Calculated properties

With DFT (PBE), we obtain for Al$_{4}$N$_{6}$ScY (Cm, monoclinic) (-0.75% biaxial strain in the (001) plane) a m$_{e}$* of 0.43 mₑ.